MACE-MPA-0+D3(BJ) (machine-learned potential) gives SnSi<sub>3</sub>O<sub>8</sub> (#5) a formation energy of -2.6 eV/atom.
hybrid DFT (HSE06) predicts that Ni<sub>2</sub>RuTi<sub>2</sub>Si<sub>5</sub> (#99) has a computed band gap of 0.0 eV.
r2SCAN-L predicts that Pd2Pt3Ni2 (I4mm) has a density of states within about 0.2 eV of the Fermi level of 1.443 states/eV per atom, a spin polarisation near the Fermi level of -22.03 % and a largest spin moment on one atom of 0.757 μB.
DFT (PBEsol) predicts that AlZn<sub>4</sub>Sc<sub>5</sub> (#123) has a density of states within about 0.2 eV of the Fermi level of 0.838 states/eV per atom, a shear modulus (Hill average) of 48.24 GPa, a Young's modulus (Hill average) of 121.3 GPa, an elastic constant C11 of 117.4 GPa, an elastic constant C12 of 64.49 GPa and an elastic constant C13 of 69.23 GPa.